Formula; Space group; Functional; N(E) within ~0.4 eV of EF [states/eV per atom]
PdPt5Te12; C2/m; optB88-vdW; 0.394